Calculated properties

Cs12Hg11GeSb12Se36 [Cm]
functional: HSE
total magnetic moment per atom: 0.0 μB/atom

Mg2Ge2As3P [C2]
functional: HSE
HSE06 hole complexity factor: 0.9
HSE06 hole effective mass along the lightest direction: 0.24 m_0
largest principal hole effective mass (HSE06): 0.54 m_0
min[E_VB1(k) − E_VB2(k)] for the top two valence bands near the VBM (HSE06): 0.15 eV
assured valence-band Fermi surface complexity factor N_v*K* from HSE06: 0.9
assured hole DOS mass m_dh calculated with the HSE06 hybrid functional: 0.35 m_0

Cu2GaAlTe4 [I-4]
functional: the study of doping limits (r2SCAN, against HSE06's band edges)
n-type doping limit below the CBM: 0.76 eV
p-type Fermi-level pinning energy above the valence-band maximum: -0.32 eV

MgZn2O3 (010) surface [Cmc21]
functional: r²SCAN
surface energy γ: 1.2 J m⁻²

Cu3VO6 (100) surface [Cmc21], atoms: as cut, against: InP
functional: r²SCAN
depth of the valence band maximum below the vacuum level in semilocal DFT: 5.93 eV
semilocal electron affinity χ = E_vac − E_C: 5.19 eV
semilocal CBO vs. InP: -0.85 eV
hole barrier ΔE_v from InP with a semi-local functional: 0.57 eV
semilocal min(CBO, VBO) vs. InP: -0.85 eV

Lu5Ga3 [P63/mcm], (0001) surface
functional: r²SCAN
surface energy γ: 1.2 J m⁻²

α-Na2PtO3
functional: HSE
calculated minimum direct band gap: 3.33 eV

Cs2Bi4Se7 [P21/m]
functional: HSE06 with spin-orbit coupling
calculated band-gap energy: 0.7 eV

VMnB3 [Cmcm]
functional: r²SCAN
max. atomic moment: 2.21 Bohr magnetons
saturation magnetization: 0.00 T
absolute spin polarisation at the Fermi level: 0.00 %
lowest energy among non-FM spin configurations, referenced to FM: -23 meV per magnetic atom

Sn3As2Te2S4 [R-3m]
functional: r2SCAN+rVV10
crystal density: 5.42 g/cm^3
decomposition energy (negative if stable): 87 meV per atom
cohesive energy: 3.33 eV per atom

GeSiSe3 [C2/m]
functional: optB86b-vdW
total magnetic moment per atom: 0.0 μB/atom

Na7Sr8Mn8SnH48 [Cm], (1-10) surface
functional: r²SCAN
remark: may be polar
surface energy γ: 0.4 J m⁻²

Y3O [R-3c]
functional: r²SCAN
crystal density: 5.04 g/cm^3
decomposition energy (negative if stable): 99 meV per atom
cohesive energy: 5.31 eV per atom
density of states at the Fermi level: 0.81 per eV per atom

Al2Se2S [Imm2], start: r²SCAN
functional: GW (G0W0 from r2SCAN)
calculated band-gap energy: 3.9 eV

low-temperature V3O5
functional: r2SCAN+U
G: 94 GPa
Young's modulus: 245 GPa

UCo3 (01-15) surface [R-3m]
functional: r²SCAN
remark: on the Co side of (01−15), with the saddle 0.34 eV below the gas
r2SCAN H2(g) dissociative chemisorption barrier: 0 eV